Calculated properties

r2SCAN+rVV10 run on InSb₂S₄Cl (C2/m, No. 12) finished: density = 4.45 g/cm³, energy above competing phases = -9 meV/atom, cohesive energy = 3.35 eV/atom
r2SCAN+U run on AgPb₂Zn₂V₃O₁₂ (I4₁/acd, No. 142) finished: density = 6.40 g/cm³, energy above competing phases = 3 meV/atom
r2SCAN+rVV10 run on BaCeSb2 (R-3m) finished: density = 5.89 g/cm³, energy above competing phases = 82 meV/atom, cohesive energy = 4.25 eV/atom
DFT-PBEsol run on Sc₃TiPt₄ (Im-3m, No. 229) finished: density = 11.89 g/cm³, energy above competing phases = 68 meV/atom, states at Fermi level = 0.86 per eV per atom
r2SCAN+rVV10 run on Ge₂Sb₂Te₃ (R-3m, No. 166) finished: density = 6.47 g/cm³, energy above competing phases = 89 meV/atom, cohesive energy = 3.01 eV/atom, states at Fermi level = 0.62 per eV per atom
DFT-r2SCAN run on Hf₂Ir₄InSn (P4/mmm, No. 123) finished: density = 16.53 g/cm³, energy above competing phases = 126 meV/atom, cohesive energy = 6.51 eV/atom, states at Fermi level = 0.45 per eV per atom
r2SCAN+rVV10 run on ZnSiBi₂ (I-42d, No. 122) finished: density = 7.05 g/cm³, energy above competing phases = 220 meV/atom, cohesive energy = 2.68 eV/atom, states at Fermi level = 0.01 per eV per atom
DFT-r2SCAN run on Cs₄Dy₃BiSe₂S₆ (R-3m, No. 166) finished: density = 5.39 g/cm³, energy above competing phases = 37 meV/atom
DFT-r2SCAN run on IrAl₄ (C2/m, No. 12) finished: density = 6.28 g/cm³, cohesive energy = 4.81 eV/atom, states at Fermi level = 0.264 per eV per atom
DFT-r2SCAN run on BaCaTiO₄ (P2₁/c, No. 14) finished: density = 4.27 g/cm³, energy above competing phases = 69 meV/atom, cohesive energy = 6.17 eV/atom
DFT-r2SCAN run on 4H-gallium nitride finished: density = 6.11 g/cm³, energy above competing phases = -642 meV/atom, cohesive energy = 4.46 eV/atom; vs experiment: GaN (wurtzite, P63mc): density = 6.15 g/cm³ (300 K), cohesive energy = 4.48 eV per atom
DFT-r2SCAN run on Zr₂BeSiTe (P-6m2, No. 187) finished: density = 6.28 g/cm³, cohesive energy = 5.35 eV/atom, states at Fermi level = 0.237 per eV per atom
DFT-r2SCAN run on Ta₃W₂MoN₄ (Amm2, No. 38) finished: density = 15.18 g/cm³, energy above competing phases = 127 meV/atom, cohesive energy = 7.26 eV/atom, states at Fermi level = 0.27 per eV per atom
DFT-r2SCAN run on Mo₂Mn₃Ge₃ (P6₃/mcm, No. 193) finished: density = 7.73 g/cm³, cohesive energy = 4.21 eV/atom, states at Fermi level = 0.386 per eV per atom
r2SCAN+rVV10 run on Zn₂Ru₅Te₁₂ (Pmn2₁, No. 31) finished: density = 8.00 g/cm³, energy above competing phases = 37 meV/atom, cohesive energy = 3.92 eV/atom
DFT-r2SCAN run on CaTaNbO₄ (Pmc2₁, No. 26) finished: density = 7.14 g/cm³, energy above competing phases = 40 meV/atom, cohesive energy = 6.85 eV/atom